Computed values

compound; case; theory; remark; initial-state Ga 1s binding-energy shift (relative to its element's mean in the defect-free film) [eV]; initial-state Ga 1s binding-energy shift (relative to the same atom without the defect) [eV]
amorphous Ga-Zn mixed oxide with a molar Ga-to-Zn ratio of 1:1; "Ga atom (with a share of the trapped electrons; neighbours O at 1.88, 1.92 and 2.00 Å; nearest metal Ga at 2.41 Å; 2.68 Å from the defect) at interstitial H (charge -1; as a hydroxyl; nearest metals Ga at 2.4 Å, Ga at 2.5 Å, Zn at 2.5 Å, Ga at 2.7 Å and Ga at 2.9 Å)"; r2SCAN meta-GGA; "not checked against measurements; a learned potential made the glass; metals trap two of the electrons, and in HSE06 such forms are almost never as stable as charge +1; includes a lasting rearrangement of the glass; without the cell's charged background, about 0.2 eV higher per unit of positive charge; with the core hole its sign may differ"; 0.11; 0.32
low-density non-crystalline InGaZnO4 (mass density 5.24 g/cm³); "Ga atom (neighbours O at 1.81, 1.82, 1.88 and 1.90 Å; nearest metal Zn at 3.01 Å; 2.41 Å from the defect) at interstitial H (charge +1; as a hydroxyl; nearest metals Ga at 2.4 Å, Zn at 2.7 Å, Zn at 2.9 Å, Zn at 2.9 Å and Ga at 3.1 Å)"; r2SCAN meta-GGA; "not checked against measurements; a learned potential made the glass; without the cell's charged background, about 0.2 eV higher per unit of positive charge; with the core hole its sign may differ"; 0.13; 0.26
amorphous Ga-Zn mixed oxide with a molar Ga-to-Zn ratio of 5:1; "Ga atom (with a share of the trapped electrons; neighbours O at 1.91, 1.96 and 1.99 Å; nearest metal Ga at 2.80 Å; 1.75 Å from the defect) at an O vacancy (charge 0; the missing O was bonded to 2 Ga and 2 Zn; nearest metals Ga at 1.5 Å, Ga at 1.7 Å, Zn at 2.5 Å, Zn at 2.6 Å and Ga at 3.3 Å)"; r2SCAN meta-GGA; "not checked against measurements; a learned potential made the glass; with the core hole its sign may differ"; 0.65; 0.11
amorphous indium gallium zinc oxide with an atomic ratio of In:Ga:Zn = 3:1:2; "Ga atom (bonded to 5 O; 3.18 Å from the defect) at an O vacancy holding two H (charge +2; as one H on metal and a hydroxyl; the missing O was bonded to 2 In and 1 Ga; nearest metals In at 2.1 Å, In at 2.4 Å, Ga at 2.4 Å, Ga at 3.2 Å and Zn at 3.5 Å)"; r2SCAN meta-GGA; "not checked against measurements; a learned potential made the glass; without the cell's charged background, about 0.2 eV higher per unit of positive charge; with the core hole its sign may differ"; 0.33; 0.02
amorphous Ga2O3; "Ga atom (bonded to 4 O; 3.64 Å from the defect) at an O vacancy holding one H (charge +1; as H on metal; the missing O was bonded to 4 Ga; nearest metals Ga at 1.8 Å, Ga at 2.1 Å, Ga at 2.2 Å, Ga at 2.3 Å and Ga at 3.4 Å)"; r2SCAN meta-GGA; "not checked against measurements; a learned potential made the glass; without the cell's charged background, about 0.2 eV higher per unit of positive charge; with the core hole its sign may differ"; 0.17; 0.06
amorphous Ga-Zn oxide (Ga:Zn = 1:2); "Ga atom (neighbours O at 1.83, 1.83, 1.84 and 1.88 Å; nearest metal Zn at 3.06 Å; 2.4 Å from the defect) at interstitial H (charge +1; as a hydroxyl; nearest metals Ga at 2.4 Å, Zn at 2.5 Å, Zn at 2.5 Å, Zn at 2.6 Å and Zn at 2.8 Å)"; r2SCAN meta-GGA; "not checked against measurements; a learned potential made the glass; includes a lasting rearrangement of the glass; without the cell's charged background, about 0.2 eV higher per unit of positive charge; with the core hole its sign may differ"; 0.40; 0.64
amorphous In-Ga mixed oxide with a molar In-to-Ga ratio of 3:1; "Ga atom (bonded to 4 O; 3.69 Å from the defect) at interstitial H (charge -1; as a hydroxyl; nearest metals In at 2.7 Å, In at 2.7 Å, In at 2.7 Å, Ga at 2.8 Å and In at 3.2 Å)"; r2SCAN meta-GGA; "not checked against measurements; a learned potential made the glass; metals trap two of the electrons, and in HSE06 such forms are almost never as stable as charge +1; includes a lasting rearrangement of the glass; without the cell's charged background, about 0.2 eV higher per unit of positive charge; with the core hole its sign may differ"; -0.18; 0.04
amorphous indium gallium zinc oxide with an atomic ratio of In:Ga:Zn = 3:1:1; "Ga atom (bonded to 4 O; 3.41 Å from the defect) at an O vacancy holding two H (charge +2; as one H on metal and a hydroxyl; the missing O was bonded to 1 In and 3 Zn; nearest metals In at 2.0 Å, Zn at 2.1 Å, Zn at 2.3 Å, Zn at 2.8 Å and Zn at 3.1 Å)"; r2SCAN meta-GGA; "not checked against measurements; a learned potential made the glass; without the cell's charged background, about 0.2 eV higher per unit of positive charge; with the core hole its sign may differ"; 0.08; -0.04